Relaxed structures from a DFT study of Nb at the Σ5 (210)[001] symmetric tilt grain boundary in fcc Cu

They can include metastable forms and reference structures, such as a clean host or a free molecule. Learned potentials proposed many of the starting structures, and made any amorphous part.

A periodic cell (Cu179Nb), relaxed in r2SCAN with the first 30 atoms held:
180
Lattice="10.727 0 0 3.5757 7.9954 0 0 0 24.6857" pbc="T T T"
Cu 2.682 3.903 0
Cu 6.257 3.903 0
Cu 9.833 3.903 0
Cu 4.47 7.901 0
Cu 8.045 7.901 0
Cu 11.621 7.901 0
Cu 4.47 2.358 1.133
Cu 8.045 2.358 1.133
Cu 11.621 2.358 1.133
Cu 6.257 6.355 1.133
Cu 9.833 6.355 1.133
Cu 13.409 6.355 1.133
Cu 2.682 0.771 1.672
Cu 6.257 0.771 1.672
Cu 9.833 0.771 1.672
Cu 4.47 4.769 1.672
Cu 8.045 4.769 1.672
Cu 11.621 4.769 1.672
Cu 2.682 0.771 23.013
Cu 6.257 0.771 23.013
Cu 9.833 0.771 23.013
Cu 4.47 4.769 23.013
Cu 8.045 4.769 23.013
Cu 11.621 4.769 23.013
Cu 4.47 2.358 23.553
Cu 8.045 2.358 23.553
Cu 11.621 2.358 23.553
Cu 6.257 6.355 23.553
Cu 9.833 6.355 23.553
Cu 13.409 6.355 23.553
Cu 2.683 3.217 2.561
Cu 6.257 3.217 2.56
Cu 9.833 3.216 2.559
Cu 4.468 7.216 2.559
Cu 8.046 7.218 2.558
Cu 11.62 7.216 2.558
Cu 0.893 1.588 3.403
Cu 4.471 1.589 3.405
Cu 8.045 1.589 3.406
Cu 2.683 5.586 3.402
Cu 6.256 5.587 3.4
Cu 9.833 5.587 3.403
Cu 11.618 4.013 4.147
Cu 2.682 0.015 4.153
Cu 6.259 0.014 4.154
Cu 9.83 0.016 4.154
Cu 4.47 4.013 4.155
Cu 8.046 4.012 4.153
Cu 2.682 2.423 4.966
Cu 6.259 2.421 4.968
Cu 9.83 2.421 4.97
Cu 4.467 6.425 4.964
Cu 8.042 6.423 4.961
Cu 11.626 6.42 4.965
Cu 0.893 0.829 5.78
Cu 4.47 0.827 5.782
Cu 8.044 0.823 5.789
Cu 2.681 4.822 5.777
Cu 6.256 4.827 5.772
Cu 9.831 4.828 5.777
Cu 11.618 3.241 6.545
Cu 9.833 7.23 6.55
Cu 4.473 3.234 6.556
Cu 8.043 3.235 6.553
Cu 6.254 7.241 6.556
Cu 13.411 7.235 6.562
Cu 2.681 1.647 7.37
Cu 6.261 1.634 7.381
Cu 9.827 1.641 7.376
Cu 4.474 5.644 7.361
Cu 8.037 5.643 7.361
Cu 11.621 5.641 7.373
Cu 8.041 0.04 8.194
Cu 0.888 0.067 8.183
Cu 4.476 0.054 8.174
Cu 6.259 4.045 8.167
Cu 2.687 4.059 8.17
Cu 9.823 4.057 8.165
Cu 4.482 2.465 8.938
Cu 8.035 2.466 8.943
Cu 11.616 2.488 8.938
Cu 6.252 6.5 8.934
Cu 9.826 6.474 8.935
Cu 13.416 6.473 8.941
Cu 4.518 4.865 9.744
Cu 6.254 0.832 9.811
Cu 2.667 0.881 9.789
Cu 9.849 0.85 9.803
Cu 7.996 4.875 9.751
Cu 11.619 4.857 9.784
Cu 2.757 3.368 10.618
Cu 9.759 3.363 10.606
Cu 8 7.295 10.645
Cu 6.258 3.261 10.657
Cu 4.5 7.303 10.663
Cu 11.628 7.265 10.679
Cu 4.438 1.697 11.238
Cu 8.076 1.685 11.231
Cu 2.75 5.727 11.226
Cu 6.247 5.676 11.243
Cu 9.768 5.747 11.217
Nb 0.894 1.855 11.467
Cu 6.237 0.088 12.347
Cu 8.04 4.046 12.334
Cu 11.604 4.362 12.278
Cu 2.705 0.009 12.406
Cu 4.488 4.061 12.354
Cu 13.4 7.994 12.396
Cu 4.456 1.538 13.506
Cu 8.058 1.522 13.496
Cu 2.676 5.495 13.503
Cu 6.311 5.46 13.511
Cu 9.784 5.518 13.488
Cu 0.884 1.246 13.753
Cu 2.546 3.049 13.838
Cu 9.948 3.056 13.839
Cu 6.268 3.079 14.021
Cu 8.056 7.1 14.049
Cu 11.581 7.077 13.999
Cu 4.498 6.944 14.059
Cu 6.258 0.674 14.924
Cu 4.453 4.595 14.906
Cu 8.079 4.616 14.926
Cu 11.597 4.667 14.913
Cu 2.757 0.644 14.994
Cu 9.744 0.628 14.986
Cu 4.469 2.305 15.777
Cu 8.048 2.305 15.769
Cu 11.613 2.34 15.811
Cu 6.275 6.279 15.772
Cu 9.828 6.294 15.768
Cu 13.394 6.283 15.767
Cu 2.677 3.887 16.499
Cu 6.261 3.886 16.513
Cu 9.83 3.886 16.516
Cu 4.467 7.895 16.492
Cu 8.074 7.882 16.544
Cu 11.588 7.877 16.536
Cu 2.683 1.506 17.343
Cu 6.259 1.507 17.341
Cu 9.826 1.502 17.342
Cu 4.469 5.497 17.312
Cu 8.047 5.489 17.334
Cu 11.616 5.485 17.328
Cu 4.467 3.12 18.141
Cu 8.044 3.113 18.147
Cu 6.256 7.114 18.134
Cu 13.407 7.111 18.13
Cu 11.62 3.119 18.16
Cu 9.833 7.105 18.153
Cu 0.892 0.718 18.916
Cu 4.47 0.725 18.924
Cu 8.044 0.722 18.925
Cu 2.685 4.721 18.91
Cu 6.254 4.721 18.911
Cu 9.831 4.716 18.921
Cu 2.682 2.34 19.732
Cu 6.256 2.342 19.733
Cu 9.833 2.336 19.735
Cu 4.469 6.335 19.716
Cu 8.04 6.336 19.727
Cu 11.624 6.332 19.725
Cu 4.47 3.948 20.537
Cu 8.043 3.949 20.539
Cu 11.622 3.95 20.542
Cu 6.257 7.945 20.535
Cu 9.832 7.945 20.539
Cu 13.409 7.942 20.535
Cu 0.896 1.539 21.291
Cu 4.469 1.54 21.292
Cu 8.044 1.54 21.293
Cu 2.686 5.538 21.286
Cu 6.254 5.539 21.286
Cu 9.833 5.538 21.288
Cu 2.683 3.191 22.129
Cu 6.257 3.192 22.129
Cu 9.833 3.19 22.127
Cu 4.47 7.187 22.124
Cu 8.045 7.187 22.127
Cu 11.621 7.186 22.125

A slab (Cu179Nb), relaxed in r2SCAN with the first 30 atoms held:
180
Lattice="10.727 0 0 3.5757 7.9954 0 0 0 36.25" pbc="T T F"
Cu 2.678 0.809 16.051
Cu 6.254 0.809 16.051
Cu 9.829 0.809 16.051
Cu 4.466 4.806 16.051
Cu 8.042 4.806 16.051
Cu 11.617 4.806 16.051
Cu 4.466 2.399 16.594
Cu 8.042 2.399 16.594
Cu 11.617 2.399 16.594
Cu 6.254 6.396 16.594
Cu 9.829 6.396 16.594
Cu 13.405 6.396 16.594
Cu 2.678 3.949 17.728
Cu 6.254 3.949 17.728
Cu 9.829 3.949 17.728
Cu 4.466 7.947 17.728
Cu 8.042 7.947 17.728
Cu 11.617 7.947 17.728
Cu 4.466 2.401 18.861
Cu 8.042 2.401 18.861
Cu 11.617 2.401 18.861
Cu 6.254 6.399 18.861
Cu 9.829 6.399 18.861
Cu 13.405 6.399 18.861
Cu 2.678 0.811 19.405
Cu 6.254 0.811 19.405
Cu 9.829 0.811 19.405
Cu 4.466 4.809 19.405
Cu 8.042 4.809 19.405
Cu 11.617 4.809 19.405
Cu 0.887 1.622 6.487
Cu 4.462 1.621 6.487
Cu 8.039 1.621 6.489
Cu 2.676 5.618 6.489
Cu 6.251 5.619 6.489
Cu 9.825 5.619 6.489
Cu 2.675 3.203 7.161
Cu 6.25 3.203 7.162
Cu 9.827 3.203 7.162
Cu 4.463 7.201 7.162
Cu 8.038 7.201 7.163
Cu 11.614 7.2 7.161
Cu 2.675 0.787 7.909
Cu 6.25 0.787 7.91
Cu 9.827 0.787 7.91
Cu 4.463 4.785 7.911
Cu 8.038 4.785 7.912
Cu 11.614 4.785 7.911
Cu 4.463 2.421 8.765
Cu 8.039 2.421 8.765
Cu 11.615 2.421 8.765
Cu 6.25 6.419 8.767
Cu 9.827 6.419 8.766
Cu 13.402 6.419 8.765
Cu 0.888 0.017 9.559
Cu 4.463 0.017 9.56
Cu 8.039 0.017 9.558
Cu 2.676 4.014 9.559
Cu 6.251 4.014 9.559
Cu 9.827 4.014 9.559
Cu 2.676 1.605 10.348
Cu 6.252 1.605 10.348
Cu 9.828 1.606 10.348
Cu 4.464 5.603 10.35
Cu 8.04 5.604 10.35
Cu 11.616 5.604 10.35
Cu 4.465 3.205 11.156
Cu 8.04 3.206 11.155
Cu 11.616 3.205 11.157
Cu 6.252 7.203 11.158
Cu 9.829 7.203 11.156
Cu 13.404 7.203 11.156
Cu 0.889 0.81 11.953
Cu 4.464 0.81 11.953
Cu 8.041 0.811 11.95
Cu 2.677 4.808 11.952
Cu 6.252 4.808 11.951
Cu 9.828 4.808 11.951
Cu 2.676 2.416 12.754
Cu 6.252 2.415 12.755
Cu 9.828 2.416 12.755
Cu 4.464 6.413 12.756
Cu 8.04 6.414 12.756
Cu 11.616 6.414 12.757
Cu 2.677 0.017 13.565
Cu 6.253 0.016 13.563
Cu 9.828 0.016 13.564
Cu 4.465 4.014 13.563
Cu 8.04 4.014 13.563
Cu 11.616 4.014 13.564
Cu 0.889 1.601 14.328
Cu 4.465 1.601 14.327
Cu 8.04 1.6 14.326
Cu 2.677 5.598 14.328
Cu 6.253 5.599 14.327
Cu 9.828 5.598 14.326
Cu 2.679 3.24 15.16
Cu 6.254 3.24 15.161
Cu 9.829 3.24 15.162
Cu 4.466 7.238 15.162
Cu 8.042 7.238 15.161
Cu 11.617 7.238 15.164
Cu 2.676 3.245 20.282
Cu 6.254 3.244 20.294
Cu 9.831 3.242 20.293
Cu 4.465 7.24 20.295
Cu 8.042 7.237 20.296
Cu 11.618 7.239 20.294
Cu 0.887 1.601 21.134
Cu 4.468 1.602 21.131
Cu 8.041 1.602 21.131
Cu 2.685 5.598 21.134
Cu 6.25 5.602 21.135
Cu 9.825 5.599 21.131
Cu 2.677 0.019 21.895
Cu 6.255 0.018 21.886
Cu 9.826 0.016 21.889
Cu 4.464 4.014 21.889
Cu 8.041 4.02 21.885
Cu 11.617 4.019 21.887
Cu 2.676 2.422 22.678
Cu 6.255 2.418 22.703
Cu 9.826 2.418 22.699
Cu 4.465 6.416 22.711
Cu 8.037 6.418 22.708
Cu 11.618 6.409 22.693
Cu 0.88 0.811 23.509
Cu 4.471 0.811 23.507
Cu 8.042 0.814 23.511
Cu 2.673 4.803 23.519
Cu 6.252 4.811 23.511
Cu 9.831 4.807 23.509
Cu 4.465 3.215 24.29
Cu 8.044 3.214 24.291
Cu 11.611 3.213 24.289
Cu 6.245 7.216 24.315
Cu 9.852 7.2 24.282
Cu 13.385 7.199 24.287
Cu 2.678 1.623 25.071
Cu 6.259 1.607 25.105
Cu 9.82 1.613 25.109
Cu 4.45 5.599 25.114
Cu 8.047 5.621 25.097
Cu 11.62 5.607 25.12
Cu 4.503 0 25.899
Cu 8.038 0.021 25.918
Cu 2.669 3.991 25.935
Cu 6.271 4.007 25.894
Cu 9.817 4.026 25.901
Cu 4.424 7.991 25.905
Cu 8.041 2.438 26.705
Cu 4.496 2.467 26.706
Cu 11.581 2.451 26.699
Cu 6.25 6.374 26.702
Cu 9.834 6.425 26.716
Cu 13.393 6.424 26.721
Cu 9.832 0.842 27.521
Cu 6.238 0.853 27.518
Cu 4.447 4.848 27.512
Cu 8.057 4.841 27.499
Cu 11.613 4.832 27.516
Nb 2.681 0.81 27.592
Cu 11.604 7.215 28.337
Cu 6.253 3.25 28.358
Cu 9.826 3.219 28.36
Cu 2.677 3.253 28.433
Cu 8.105 7.177 28.444
Cu 4.405 7.167 28.463
Cu 8.027 1.663 29.105
Cu 9.87 5.606 29.138
Cu 6.273 5.662 29.107
Cu 0.827 1.636 29.216
Cu 4.53 1.674 29.218
Cu 2.606 5.636 29.155
Cu 6.325 0.049 29.817
Cu 9.734 0.068 29.823
Cu 11.582 4.024 29.838
Cu 4.49 4.124 29.806
Cu 8.045 4.062 29.788
Cu 2.691 0.058 29.948

A slab (Cu179Nb), relaxed in r2SCAN with the first 30 atoms held:
180
Lattice="10.727 0 0 3.5757 7.9954 0 0 0 36.25" pbc="T T F"
Cu 2.678 0.809 16.051
Cu 6.254 0.809 16.051
Cu 9.829 0.809 16.051
Cu 4.466 4.806 16.051
Cu 8.042 4.806 16.051
Cu 11.617 4.806 16.051
Cu 4.466 2.399 16.594
Cu 8.042 2.399 16.594
Cu 11.617 2.399 16.594
Cu 6.254 6.396 16.594
Cu 9.829 6.396 16.594
Cu 13.405 6.396 16.594
Cu 2.678 3.949 17.728
Cu 6.254 3.949 17.728
Cu 9.829 3.949 17.728
Cu 4.466 7.947 17.728
Cu 8.042 7.947 17.728
Cu 11.617 7.947 17.728
Cu 4.466 2.401 18.861
Cu 8.042 2.401 18.861
Cu 11.617 2.401 18.861
Cu 6.254 6.399 18.861
Cu 9.829 6.399 18.861
Cu 13.405 6.399 18.861
Cu 2.678 0.811 19.405
Cu 6.254 0.811 19.405
Cu 9.829 0.811 19.405
Cu 4.466 4.809 19.405
Cu 8.042 4.809 19.405
Cu 11.617 4.809 19.405
Cu 0.887 1.623 6.488
Cu 4.463 1.623 6.489
Cu 8.039 1.623 6.488
Cu 2.675 5.621 6.489
Cu 6.251 5.621 6.488
Cu 9.827 5.621 6.488
Cu 2.675 3.205 7.162
Cu 6.251 3.205 7.161
Cu 9.827 3.205 7.162
Cu 4.463 7.202 7.162
Cu 8.039 7.203 7.162
Cu 11.615 7.203 7.162
Cu 2.675 0.789 7.911
Cu 6.251 0.789 7.91
Cu 9.827 0.789 7.91
Cu 4.463 4.787 7.91
Cu 8.039 4.787 7.911
Cu 11.614 4.787 7.911
Cu 4.464 2.424 8.766
Cu 8.039 2.423 8.765
Cu 11.615 2.423 8.765
Cu 6.252 6.421 8.766
Cu 9.827 6.421 8.765
Cu 13.402 6.421 8.766
Cu 0.888 0.018 9.559
Cu 4.464 0.019 9.559
Cu 8.04 0.019 9.559
Cu 2.676 4.016 9.559
Cu 6.252 4.016 9.558
Cu 9.827 4.016 9.559
Cu 2.677 1.608 10.349
Cu 6.253 1.608 10.349
Cu 9.828 1.608 10.348
Cu 4.465 5.606 10.349
Cu 8.041 5.606 10.349
Cu 11.616 5.606 10.35
Cu 4.465 3.207 11.157
Cu 8.041 3.207 11.155
Cu 11.617 3.207 11.156
Cu 6.253 7.205 11.157
Cu 9.829 7.205 11.156
Cu 13.404 7.205 11.157
Cu 0.889 0.813 11.951
Cu 4.465 0.813 11.951
Cu 8.041 0.813 11.951
Cu 2.677 4.811 11.951
Cu 6.253 4.81 11.95
Cu 9.829 4.81 11.952
Cu 2.677 2.419 12.756
Cu 6.253 2.418 12.756
Cu 9.828 2.418 12.755
Cu 4.465 6.416 12.756
Cu 8.041 6.416 12.755
Cu 11.616 6.416 12.757
Cu 2.677 0.019 13.563
Cu 6.252 0.018 13.563
Cu 9.828 0.018 13.564
Cu 4.465 4.016 13.563
Cu 8.041 4.016 13.562
Cu 11.616 4.016 13.562
Cu 0.889 1.602 14.326
Cu 4.465 1.602 14.326
Cu 8.041 1.602 14.326
Cu 2.677 5.6 14.327
Cu 6.253 5.6 14.325
Cu 9.828 5.6 14.327
Cu 2.678 3.242 15.163
Cu 6.254 3.242 15.162
Cu 9.829 3.241 15.161
Cu 4.466 7.239 15.162
Cu 8.042 7.239 15.162
Cu 11.617 7.239 15.164
Cu 2.677 3.241 20.292
Cu 6.255 3.241 20.294
Cu 9.829 3.239 20.292
Cu 4.464 7.237 20.292
Cu 8.042 7.239 20.294
Cu 11.618 7.237 20.292
Cu 0.887 1.598 21.134
Cu 4.467 1.602 21.131
Cu 8.041 1.6 21.133
Cu 2.676 5.598 21.132
Cu 6.257 5.598 21.133
Cu 9.826 5.598 21.129
Cu 2.674 0.015 21.88
Cu 6.259 0.015 21.886
Cu 9.825 0.015 21.89
Cu 4.465 4.015 21.885
Cu 8.042 4.013 21.891
Cu 11.615 4.014 21.884
Cu 2.674 2.417 22.697
Cu 6.255 2.415 22.703
Cu 9.828 2.417 22.705
Cu 4.462 6.414 22.698
Cu 8.045 6.414 22.705
Cu 11.612 6.41 22.702
Cu 0.884 0.807 23.51
Cu 4.466 0.806 23.492
Cu 8.04 0.81 23.514
Cu 2.672 4.808 23.508
Cu 6.254 4.807 23.506
Cu 9.829 4.803 23.508
Cu 4.463 3.214 24.288
Cu 8.039 3.211 24.301
Cu 11.615 3.209 24.295
Cu 6.255 7.203 24.282
Cu 9.829 7.201 24.299
Cu 13.397 7.208 24.298
Cu 2.691 1.602 25.083
Cu 6.239 1.605 25.094
Cu 9.822 1.614 25.107
Cu 4.465 5.611 25.096
Cu 8.047 5.603 25.105
Cu 11.605 5.606 25.108
Cu 0.901 0.014 25.9
Cu 4.471 0.006 25.892
Cu 2.673 4.006 25.895
Cu 6.247 4.013 25.903
Cu 9.833 3.996 25.938
Cu 11.592 7.992 25.917
Cu 4.46 2.434 26.688
Cu 8.01 2.403 26.702
Cu 11.643 2.408 26.701
Cu 6.252 6.433 26.674
Cu 9.826 6.406 26.729
Cu 13.404 6.413 26.677
Cu 9.822 0.763 27.443
Cu 2.702 0.825 27.492
Cu 6.223 0.819 27.504
Cu 8.025 4.832 27.51
Cu 4.46 4.868 27.485
Cu 11.631 4.864 27.527
Cu 6.218 3.233 28.331
Cu 2.699 3.258 28.324
Cu 8.041 7.196 28.317
Cu 11.59 7.229 28.412
Cu 4.486 7.261 28.375
Nb 9.83 3.116 28.525
Cu 4.443 1.652 29.097
Cu 2.71 5.731 29.087
Cu 6.227 5.656 29.065
Cu 1.096 1.634 29.195
Cu 7.857 1.606 29.183
Cu 9.813 5.629 29.188
Cu 9.842 0.289 29.762
Cu 4.453 4.085 29.778
Cu 6.362 7.983 29.838
Cu 6.13 0.021 29.851
Cu 7.907 4.064 29.894
Cu 11.752 4.104 29.89
